First-principles data

r2SCAN-L gives rhombohedral CsYSe<sub>2</sub> in #166 a volume of 32.3 Å³/atom.
optB86b-vdW predicts that rhombohedral Ga<sub>4</sub>AlN<sub>2</sub>As<sub>3</sub> in #160 ((0001) biaxial strain, ε = +0.5%) has a density of states within about 0.2 eV of the Fermi level of 0.109 states/eV per atom.
PET-MAD-S 1.6 (machine-learned potential) predicts that trigonal GeSi<sub>2</sub>C<sub>2</sub>Sn in #156 (+5.4% shear, axes [1-100] and [11-20]) has an energy relative to the unstrained cell of 10.13 meV/atom and a shear stress of 3.891 GPa.
r2SCAN gives monoclinic Zr<sub>2</sub>TaNbO<sub>8</sub>F<sub>2</sub> in #3 ((001) biaxial strain, ε = +0.75%) (remark: without LO-TO splitting) a top optical phonon of 907 cm-1.